{"formula": "tetragonal YPd3Ga4 intermetallic", "sg": "P4/mmm", "xc": "DFT-r2SCAN", "plasma energy [eV]": 6.34, "root mean square (RMS) electron velocity on the Fermi surface [×10⁵ m/s]": 7.84, "product of electrical resistivity ρ and carrier mean free path λ [×10⁻¹⁶ Ω m²]": 9.98, "min. plasma freq. [eV]": 5.01, "ħω_p (max) [eV]": 6.91, "electrical resistivity times electron mean free path (ρ·λ) for transport along the best axis [×10⁻¹⁶ Ω m²]": 8.48}
{"formula": "trigonal BiPt2Te3 (bismuth platinum telluride)", "sg": "P-3m1", "xc": "r2SCAN+rVV10", "plasma energy [eV]": 4.57, "root mean square (RMS) electron velocity on the Fermi surface [×10⁵ m/s]": 7.63, "product of electrical resistivity ρ and carrier mean free path λ [×10⁻¹⁶ Ω m²]": 19.1, "min. plasma freq. [eV]": 3.86, "ħω_p (max) [eV]": 4.89, "electrical resistivity times electron mean free path (ρ·λ) for transport along the best axis [×10⁻¹⁶ Ω m²]": 17.0}